Calculated properties

| Compound | Case | Theory | Remark | Bulk-to-segregation-site energy difference for the solute, substitutional in bulk CoSi as reference (negative = exothermic segregation) [eV] |
|---|---|---|---|---|
| Cl on the Si site at the coincidence interface between B20 CoSi(001) and Ti-terminated TiN(111) | Si replaced by a solute atom 0.4 Å from the interface, coverage one solute per 1.15 nm², 6 and 15 surface cells matched, relative rotation 0°, TiN strained 1.5% and -2.4% | r2SCAN meta-GGA | not checked against measurements; an idealized interface, with no sites tried inside the TiN; may not be fully relaxed; the host has moments that may be an artifact; the interface was relaxed in a higher electronic state; the solute relaxes over 1 Å off that site | -2.11 |